Computed values

RPBE on rescaled r²SCAN geometries predicts that cleavage through a sheet of Ru on Cu sites in the (111) plane of Cu in Fm-3m (9.04 Ru per nm² or 1 per 2 primitive cells of the plane, neutral cell, cut between atomic planes 2.06 Å apart) (remark: not checked against measurements) has a change in the rigid work of separation per Ru atom (from the pure crystal's) of 0.31 eV, a peak traction (in rigid separation, estimated at r2SCAN's peak opening) of 20.9 GPa and a relative change in the peak traction (from the pure crystal's, estimated at r2SCAN's peak opening) of 20.9 %.